[DFT (PBE)] ordered In₀.₅Ga₀.₅S, freestanding sheet, +2% biaxial strain in its plane: mean distance to the nearest neighbour = 2.483 Å, height between the outermost atoms = 4.870 Å, shortest distance from S to its first shell of neighbours = 2.437 Å, longest distance from S to its first shell of neighbours = 2.529 Å
[HSE06@PBE] trigonal MoSSe (space group P3m1): computed smallest direct gap = 1.415 eV
[DFT (PBE)] orthorhombic Co₅Rh (space group Pmm2): volume = 12 Å³/atom
[DFT (PBEsol)] CuSnO₂, freestanding sheet, +2% uniaxial strain along a shortest lattice vector, other dimensions held: mean distance to the nearest neighbour = 2.006 Å, height between the outermost atoms = 1.488 Å, shortest distance from O to its first shell of neighbours = 1.919 Å, longest distance from O to its first shell of neighbours = 1.951 Å
[HSE06@PBE] ordered WSe₀.₅Te₁.₅, freestanding sheet, +0.75% uniaxial strain in its plane, at right angles to a shortest lattice vector (remark: doubtful): ionization energy = 4.8 eV
[r2SCAN+D3(BJ)-ATM] orthorhombic W₃GeSi₅ (space group Fmm2), +1.5% biaxial strain in the (001) plane: computed band gap = 0.0 eV
[HSE06@PBE] rhombohedral ordered Ba₀.₅Sr₀.₅O (space group R-3m), +1.5% shear strain between [0001] and [11-20]: computed band gap = 4.0 eV
[SevenNet-l3i5 (machine-learned potential)] GaScBN3 (space group P3m1): energy of formation = -0.7 eV/atom